According to r²SCAN+rVV10, Hf-substituted anatase TiO2 (6 Hf on Ti sites per 8 formula units) (one quasirandom arrangement, vanishing stress tensor, sp. gr. C2/m, ideal anatase crystal axes labeled so that a ≤ b) (remark: this method missed its lab check) has a soft-mode frequency along the a axis of 125 cm^-1, a b-axis soft-mode frequency of 247 cm^-1, a soft-mode frequency along the c axis of 315 cm^-1, a fractional soft-mode contribution to ε_ion along a of 0.12, a ratio of the soft-mode dielectric strength to the ionic permittivity along b of 0.19 and a fractional soft-mode contribution to ε_ion along c of 0.29. At the DFT-LDA level, a (111)-oriented rock-salt MgO/BeO superlattice (4 and 2 cation planes in turn, stress-free, space group Cm, pseudocubic axes a ≤ b ≤ c) (remark: the same calculation in r2SCAN+rVV10 missed its lab check; the rock-salt cell is partly reconstructed; functionals give different space groups) shows a soft-mode frequency along the a axis of 60 cm^-1, a b-axis soft-mode frequency of 60 cm^-1, a soft-mode frequency along the c axis of 207 cm^-1, a fractional soft-mode contribution to ε_ion along a of 0.12, a ratio of the soft-mode dielectric strength to the ionic permittivity along b of 0.14 and a fractional soft-mode contribution to ε_ion along c of 0.18. According to r²SCAN+rVV10, anatase TiO2 co-doped with 1 Al and 1 P on Ti sites per 8 formula units (space group P1, fully optimized lattice, most stable atomic arrangement found, axes referred to ideal anatase with a ≤ b) (remark: this method missed its lab check; the cell is polar, so this may be a frozen ferroelectric's response) has a soft-mode frequency along the a axis of 134 cm^-1, a b-axis soft-mode frequency of 106 cm^-1, a soft-mode frequency along the c axis of 256 cm^-1, a fractional soft-mode contribution to ε_ion along a of 0.10, a ratio of the soft-mode dielectric strength to the ionic permittivity along b of 0.14 and a fractional soft-mode contribution to ε_ion along c of 0.19. At the r²SCAN+rVV10 level, perovskite BaTiO3 with 2 substitutional Y_Ba and 1 V_Ba in 8 formula units (lowest-energy config. found, stress = 0, SG P4mm, pseudocubic a ≤ b ≤ c) (remark: this method missed its lab check; functionals give different forms of the perovskite cell; the cell is polar, so this may be a frozen ferroelectric's response) shows a soft-mode frequency along the a axis of 192 cm^-1, a b-axis soft-mode frequency of 192 cm^-1, a soft-mode frequency along the c axis of 176 cm^-1, a fractional soft-mode contribution to ε_ion along a of 0.29, a ratio of the soft-mode dielectric strength to the ionic permittivity along b of 0.29 and a fractional soft-mode contribution to ε_ion along c of 0.22.